DFT results

With scalar-relativistic Hartree-Fock, we obtain for a pair of neutral H and Co atoms in vacuum (lowest state found, E(AB) − E(A) − E(B)) (remark: not checked against measurements) an energy relative to the separated atoms at R = 0.6 Å of 33.95 eV, an energy relative to the separated atoms at R = 0.7 Å of 20.13 eV, an energy relative to the separated atoms at R = 0.8 Å of 12.44 eV, an energy relative to the separated atoms at R = 0.9 Å of 7.851 eV, an energy relative to the separated atoms at R = 1 Å of 4.885 eV and an energy relative to the separated atoms at R = 1.1 Å of 2.708 eV.
Calculations on H_{i} in monoclinic zirconium oxide (total magnetic moment 1 μB for q = 0 and 0 μB for q = -1, metastable configuration at q = -1) with HSE06 (remark: one charge is never the lowest (negative U); a lower electronic state was found; the host also self-traps holes; such values missed their lab check) yield an emission FWHM at 0 K for hole capture in charge state -1 of 0.48 eV.
Calculations on gaseous Ta(OEt)4⁻ (singlet, anion of: tetraethoxotantalum) with ωB97X-D3(BJ) yield a zero-point energy of 7.621 eV.
With ωB97M-V/C-PCM//B3LYP-D4, we obtain for acid hydrolysis of the Si–N bond in the silicon nitride cluster model Si(NH2)2F-NHSiH3 by H3O⁺ in aqueous solution (no further explicit waters, etchant at 1 mol/L, associative path) (remark: this method missed its lab check; with so few waters the separated reactants lie too high, so the etchant seems too reactive) a relative Gibbs energy of the post-reaction complex (25 °C, separated reactants as zero) of -105.5 kJ mol⁻¹.
With a collision-limit estimate on CCSD(T)//PBE0-D3(BJ), we obtain for the gas-phase reaction InCl2(StBu) → InCl2 + StBu (remark: not checked against measurements) a log₁₀ of the upper-bound high-pressure-limit rate coefficient in s⁻¹ at 200 °C of -11.8, a log₁₀ of the upper-bound high-pressure-limit rate coefficient in s⁻¹ at 300 °C of -6.3 and a log₁₀ of the upper-bound high-pressure-limit rate coefficient in s⁻¹ at 400 °C of -2.4.
With PBE0-D3(BJ)/SMD//B3LYP-D4 with no outer waters, we obtain for the aqueous conversion of [Si(C6H6O7)(OH)2(H2O)] (trigonal bipyramidal, singlet, ligand bound by 1 alcohol O and 1 carboxyl O, protonated at carboxyl O ×2) to [Si(C6H7O7)(OH)3] (tetrahedral, singlet, ligand bound by 1 alcohol O, protonated at carboxyl O ×3) (balanced by liquid water; ligand, in any protonation state: citrate) (remark: not checked against measurements) a standard-state Gibbs free energy change (25 °C) of 5.2 kJ mol⁻¹.
With HISS + transition-state theory with a kT/h prefactor, we obtain for a regular Si-O bond near the interface of nitrided SiO2 on 4H-SiC(11-20) (0.7 Å into the amorphous SiO2 from interface 1, total charge 0, reaction: Si-O + HF → Si-F + H-O) (remark: one path at one site in one model; an end point may not be fully relaxed; not checked against measurements) a log10 kf (kf in s⁻¹, ZPE-corrected) at 125 °C of -1.2 and a log10 kf (kf in s⁻¹, ZPE-corrected) at 400 °C of 4.8.
With r2SCAN+rVV10, we obtain for wurtzite Al0.75Sc0.25N:O with 12.5% anion-site substitution and 4.17% of cation sites vacant for charge compensation (no applied stress, one SQS realization with cell contents Al34Sc12N42O6) a mean Born effective charge of oxygen at right angles to the c axis of -2.15 e and a mean Z*33 of O (3 ∥ c) of -2.49 e.